Computed values

diamond cubic elemental silicon (Fd-3m), As–Ni complex (As_Si–Ni_i), net spin 0 μB at charge +1 and 1 μB at charge 0
functional: HISS
remark: the pair isn't bound at some charges; depends on the cell's size
mass-weighted displacement ΔQ between the charge states (+1/0): 0.47 amu^½ Å
largest displacement of an atom between the charge states (+1/0): 0.05 Å

4H-carborundum, N–N complex (N_C–N_i), on the hexagonal site of C, net spin 1 μB at charge +1 and 0 μB at charge 0, in a metastable form at charge +1
functional: r2SCAN
remark: one charge would lose its carrier to a band
mass-weighted displacement ΔQ between the charge states (+1/0): 0.87 amu^½ Å
largest displacement of an atom between the charge states (+1/0): 0.10 Å

corundum (aluminium oxide), C–vacancy complex (CAl–VO), net spin 0 μB at charge +1 and 1 μB at charge 0, in a metastable form at charge +1
functional: r2SCAN
remark: it has rearranged away from the named sites; one charge is never the lowest (negative U)
mass-weighted displacement ΔQ between the charge states (+1/0): 1.59 amu^½ Å
largest displacement of an atom between the charge states (+1/0): 0.17 Å

alpha-quartz SiO2 (P3221), Al on Si's site next to Ge on Si's site, net spin 1 μB at charge 0 and 0 μB at charge -1
functional: HISS
mass-weighted displacement ΔQ between the charge states (0/-1): 2.43 amu^½ Å
largest displacement of an atom between the charge states (0/-1): 0.18 Å